Computed values

We ran GAM on monoclinic BrClCsHgI [P2₁/m, #11] (remark: doubtful) and found that its harmonic mean of the directional hole effective masses is 2.732 m0.
When half-Heusler CoSnTa is calculated with HSE06 hybrid DFT, the theoretical E_g (direct) is 1.942 eV.
When tetragonal BaSe₂Te [P4mm, #99] is calculated with r2SCAN meta-GGA, the a is 5.417 Å, the cell parameter along the c axis is 4.340 Å, the ρ is 5.514 g cm⁻³, the average nearest-neighbor distance is 2.957 Å and the average bond length from Se to its 2 closest atoms is 2.789 Å.
When a trigonal Al₂As₂InN(11-20) slab [P3m1, #156] (9.6 Å film) is calculated with r2SCAN meta-GGA, the surface energy γ is 0.71 J m⁻².
When Ca substituting for Sr in Sr2Ir3CuGa4 [P-4m2] (10% Ca) is calculated with r2SCAN+SOC, the electronic DOS in a window of about ±0.4 eV centered on the Fermi energy is 0.439 states/eV per atom.
We ran r2SCAN+SOC on a neutral Al-on-Cu antisite in IrCuAl2 [Cmme] (32-atom cell, from the pure elements) and found that its E_form is 1.41 eV.
We ran DFT (PBEsol) on a monoclinic CdMgTe₃Zn(010) slab [Cm, #8] (8.9 Å film) and found that its surface energy γ is 0.30 J m⁻².
When rhombohedral Fe₃Ga₂ [R-3m, #166] is calculated with r2SCAN meta-GGA, the average volume per atom is 13.7 Å³/atom.
We ran rev-vdW-DF2 on rhombohedral BiSb₂Te₄ [R-3m, #166] (remark: doubtful) and found that its electronic DOS in a window of about ±0.4 eV centered on the Fermi energy is 0.470 states/eV per atom.
When the (100) surface of FePdNi3 [P-1] (8.2 Å film) is calculated with DFT (PBEsol), the electronic DOS in a window of about ±0.2 eV centered on the Fermi energy is 1.090 states/eV per atom, the spin polarization around the Fermi energy is -67.95 % and the largest atomic spin magnetic moment is 2.957 μB.
We ran optPBE-vdW on a neutral antimony-on-gallium antisite defect (Sb(Ga)) (next to 4 P) in rhombohedral Ga₈P₅Sb₃ [R3, #146] (32-atom cell) and found that its theoretical E_gap (HOMO-LUMO) is 0.000 eV.
When a hexagonal Rh₃Ti(10-10) slab [P6₃/mmc, #194] (9.4 Å film) is calculated with r2SCAN meta-GGA, the E_vac − E_F is 4.27 eV.
When a beta-F₆Na₂Th(10-10) slab (10.4 Å film) is calculated with r2SCAN meta-GGA, the VBM depth below vacuum is 8.35 eV.
We ran HSE06+D3(BJ) on an arsenic-for-selenium substitution (As(Se)) (site 6 of 6) in triclinic Ga₃InSe₃Te [P1, #1] (1 in 12) (remark: doubtful) and found that its total spin magnetic moment of the cell is 0.500 μB and its largest atomic spin magnetic moment is 0.133 μB.
We ran r2SCAN meta-GGA on Ge substituting for Si (next to 6 Co, 1 Fe and 6 Si) in FeCo3Si4 [R3] (1 in 16) (remark: doubtful) and found that its total spin magnetic moment of the cell is 6.258 μB.
When rhombohedral LiS₂Y [R-3m, #166] is calculated with HSE06 hybrid DFT, the average volume per atom is 20.2 Å³/atom.
We ran DFT-LDA on a tetragonal AlHf₄Ni(101) slab [P4/mcc, #124] (4.1 Å film) (remark: doubtful: it includes the strain energy of another functional's geometry) and found that its surface energy γ is 2.26 J m⁻².
We ran PET-OMAD-S (machine-learned potential) on Br substituting for Te (site 1 of 2) in La8PtAs3Te4 [R-3m] (1 in 8) and found that its substitution energy is 0.05 eV.
When a tetragonal GeNi₃Rh₄(100) slab [I4/mmm, #139] (9.5 Å film) is calculated with vdW-DF-C09, the electronic DOS in a window of about ±0.2 eV centered on the Fermi energy is 1.611 states/eV per atom, the spin polarization around the Fermi energy is -16.81 % and the largest atomic spin magnetic moment is 0.522 μB.
We ran HSE06 hybrid DFT on the (110) surface of Sn2OFBr [Cmme] (7.7 Å film) and found that its surface energy γ is 0.13 J m⁻².
When Sn substituting for P (site 2 of 2) in Al7P4As3 [C2] (1 in 8) is calculated with mBJ, the total spin magnetic moment of the cell is 1 μB and the largest atomic spin magnetic moment is 0.264 μB.
We ran HSE12 on a monoclinic La₂Ni₃Si₂(001) slab [C2/m, #12] (17.8 Å film) (remark: doubtful: it includes the strain energy of another functional's geometry) and found that its surface energy γ is 1.30 J m⁻².
We ran DFT (PBEsol) on monoclinic Nb₃Ta₃W [Cm, #8] and found that its electronic DOS in a window of about ±0.4 eV centered on the Fermi energy is 1.184 states/eV per atom and its formation energy referenced to the C2/m phases of Ta₆W and Nb₆W is 4.157 meV per atom.
We ran PBEsol+DMFT on a neutral tungsten-on-manganese antisite defect (W(Mn)) (8-fold site) in tetragonal Mn₃Ti₂W [P4/mmm, #123] (24-atom cell) and found that its long-time d-shell moment in the paramagnet (maximum over sites) is 0.685 μB and its largest equal-time local magnetic moment of any d shell is 2.080 μB.